First-principles data

W at the Σ11 (113)[1-10] symmetric tilt grain boundary in bcc Mo (one solute atom per 0.99 nm²) was studied in r²SCAN (remark: not checked against measurements), where its free-surface segregation energy, ΔE_seg^FS, relative to substitutional solute in bulk Mo, for the lowest-energy site on either fracture surface (negative = segregation favored) equals -0.01 eV.
Within r²SCAN+rVV10, BuNH2 adsorbed on Ru(0001), with a quarter layer of O in hcp hollows (2×2) (coverage 0.99 per nm², intact) is found to have an E_def(surface) of 0.07 eV, a deformation energy of the adsorbate of 0.07 eV, an interaction energy between the distorted adsorbate and distorted surface of -2.11 eV and a dispersion component of the adsorption energy from the nonlocal correlation functional of -0.54 eV.
Within B2GP-PLYP-D3(BJ)//ωB97X-D3(BJ), the gas-phase dissociative ionization e⁻ + AlCl3(py) → AlCl2(py)⁺ + Cl + 2 e⁻ (py: pyridine) (remark: not checked against measurements) is found to have a thermochemical reaction threshold ΔE(0 K) of 10.77 eV.
Within r²SCAN+rVV10, the reaction Al-O + NH3 → Al-NH2 + H-O of one molecule with one Al-O bond in Zr2Al2O7 in non-crystalline form (at one 1.85 Å bond picked for a low transition state, with the attacked Al bonded to 5 O, and the leaving O to 1 Al and 3 Zr at angles of 91°, 101° and 110° to the bond, at the transition state) (remark: a learned potential made the glass; other bonds change too; the attacked bond doesn't fully break) is found to have a partial charge of the attacked aluminum from Bader analysis of 2.51 e, a QTAIM charge of the leaving O atom of -1.42 e, an AIM charge on the nitrogen atom from the reactant molecule of -1.48 e and a QTAIM charge of the transferred H atom of 0.56 e.